We ran PET-OMat-S (machine-learned potential) on CoFe₇ (space group Fm3̄m) and found that its lowest optical phonon at the zone centre (negative if imaginary) is 122.2 cm⁻¹.

When FeCoGa (space group P3m1) (at the lattice parameters of FeCoAl) is calculated with DFT-PBEsol, the mean distance to the nearest neighbour is 2.409 Å and the mean distance from the Ga site to its first shell of neighbours is 2.540 Å.

We ran PBEsol+DMFT on Ti₃Co₅ (space group Cmmm) and found that its largest lasting moment of a d shell in the paramagnet is 0.313 μB, its largest instantaneous moment of a d shell is 1.616 μB and its mass enhancement of the quasiparticles is 1.494.

We ran DFT-HSE06 on a sheet of ScGeBiTe4 and found that its lattice constant a is 4.251 Å, its mean distance to the nearest neighbour is 2.952 Å, its height between the outermost atoms is 10.63 Å, its shortest distance from Sc to its first shell of neighbours is 2.850 Å and its longest distance from Sc to its first shell of neighbours is 3.097 Å.

When KReF₆ (space group Fm3̄m) (under uniaxial strain of +3% in the [110] direction, other dimensions fixed) is calculated with WC, the calculated band gap is 0.00 eV.

We ran DFT-r2SCAN on alpha-plumbic oxide and found that its longest distance from O to its first shell of neighbours is 2.240 Å.

When TaW₅Cr (space group Fmm2) is calculated with DFT-PBEsol (remark: without LO-TO splitting), the top optical phonon is 296 cm-1.

We ran PET-MAD-S 1.6 (machine-learned potential) on CaPdAlGe (space group R3m) and found that its volume is 20.8 Å³/atom.

When SrAsF (space group Cmcm) is calculated with SevenNet-l3i5 (machine-learned potential) (remark: doubtful: it relaxed to a cell whose proportions differ from the given one's by over 8%), the volume is 20.6 Å³/atom.

We ran DFT-PBEsol on CaBiSe₂Br (space group C2/m) (under biaxial strain of -1.5% in the (001) plane) and found that its calculated smallest direct gap is 1.939 eV.

We ran r2SCAN+D3(BJ) on hafnium(IV) selenide (HfSe₂) (space group Pa3̄) and found that its shear modulus (Hill average) is 39.97 GPa, its Young's modulus (Hill average) is 105.7 GPa, its energy relative to the Pnma structure is 46.68 meV/atom, its Poisson's ratio (Hill average) is 0.322 and its longitudinal speed of sound in a polycrystal is 4.365 km/s.

We ran r2SCAN+D3(BJ) on MgAg₂ZrSe₄ (space group I4̄) and found that its energy of formation is -0.89 eV/atom.

We ran DFT-PBEsol on CdMnS₂ (space group Cm) (under biaxial strain of -0.5% in the (100) plane) and found that its calculated band gap is 1.17 eV. In the lab, unstrained Mn0.5Cd0.5S (alloy) shows an optical gap of 2.24 eV (powder, direct-gap plot, (αhν)^2, diffuse reflectance Tauc plot).

When magnesium fluorotitanate (MgTiF₆) (space group P3̄1c) is calculated with DFT-PBEsol, the calculated band gap is 4.86 eV.

We ran DFT-r2SCAN on CoNi₅ (space group P6̄2m) and found that its net moment is 0.92 μB/atom.

We ran DFT-HSE06 on Sr₂YScAu₄Zn₄ (space group C2/m) and found that its volume is 22.7 Å³/atom.

When MgTiRh₄Zn₂ (space group P4/mmm) (P4/mmm ordering, 67% unlike pairs) is calculated with N12 (remark: doubtful: it includes the strain energy of another functional's geometry), the energy relative to the P4/mmm order with 100% unlike pairs is 1.156 meV/atom.

We ran rev-vdW-DF2 on Mo₃SSe₅ (space group Cm) (under biaxial strain of +0.75% in the (001) plane) and found that its calculated band gap is 0.85 eV.

When CaSrSTe (space group R3m) is calculated with DD-r2SCANH+SOC, the calculated smallest direct gap is 3.662 eV.

We ran DFT-PBEsol on PbBiSbB₂O₇ (space group R3) and found that its mean electron mass is 0.57 m_e.

When La₄Ge₂SSe (space group Imma) (Imma ordering, 62% unlike pairs) is calculated with DFT-PBEsol, the bulk modulus is 68 GPa.

When ZrCuGa (space group P63/mmc) is calculated with DFT-HSE06, the calculated band gap is 0.00 eV.

We ran DFT-PBEsol on ScB3N4 (space group Amm2) (Imm2 order) and found that its volume is 8.0 Å³/atom.

When Zn₃Pb₂S₄Se (space group I4̄m2) is calculated with DFT-r2SCAN (remark: doubtful: the gap is so narrow that the bands may be inverted), the hole mass (harmonic mean over directions) is 0.554 m_e.